Calculated properties

Zn<sub>5</sub>Zr<sub>4</sub>Sc (space group P4/mmm, no. 123), neutral Zn on the Zr site (site 2 of 2), 40-atom supercell by PBEsol → density of states within about 0.4 eV of the Fermi level 0.720 states/eV per atom